Ba2SnO4 (Pbam, orthorhombic)
functional: r²SCAN
lattice constant a: 6.467 Å
lattice constant b: 10.58 Å
lattice constant c: 3.449 Å
density: 6.438 g/cm³
mean distance to the nearest neighbour: 2.251 Å
mean distance from Ba to its 7 nearest neighbours: 2.734 Å
expt.: Ba2SnO4 (I4/mmm): density = 6.4 g/cm³ (nanostructure, experimental, nanocrystalline powder, hydrostatic in toluene)

CaGeF6 (Fm-3m)
functional: r²SCAN
remark: doubtful: two programs disagree under PBEsol
density: 2.853 g/cm³

AgCuAl2S4 (I-42m, tetragonal)
functional: r²SCAN
hole mass (harmonic mean over directions): 0.712 m_e
shear modulus (Hill average): 28.05 GPa
Young's modulus (Hill average): 75.42 GPa
elastic constant C11: 106.4 GPa
elastic constant C12: 73.32 GPa

Ta2W (I4/mmm, tetragonal)
functional: PBEsol
density of states within about 0.2 eV of the Fermi level: 0.911 states/eV per atom
mean Fermi velocity: 5.473 10⁵ m/s
shear modulus (Hill average): 66.86 GPa
Young's modulus (Hill average): 183.6 GPa
elastic constant C11: 352.2 GPa
elastic constant C12: 183.4 GPa